| Compound | Functional | Remark | Result |
|---|---|---|---|
| gas-phase reaction [Sb(OtBu)3]2 → 2 Sb(OtBu)3 | ωB97M(2)//PBE0-D3(BJ) | not checked against measurements; the dimer is a loose pair | dissociation enthalpy at 298 K 36.8 kJ/mol |
| gas-phase reaction [InMe2(OH)]2 → 2 InMe2(OH) | r2SCAN-D4//PBE0-D3(BJ) | not checked against measurements | dissociation enthalpy at 298 K 201.0 kJ/mol |
| gas-phase reaction Mo2O2Cl6 → 2 MoOCl3 | optB88-vdW//PBE0-D3(BJ) | not checked against measurements; a ground state's spin is unsure | enthalpy of dissociation at 298 K 92.6 kJ/mol |
| the gas-phase reaction [MoH5]2 → 2 MoH5 | ωB97M(2)//PBE0-D3(BJ) | not checked against measurements; far from the other functionals | dissociation enthalpy at 298 K 371.4 kJ/mol |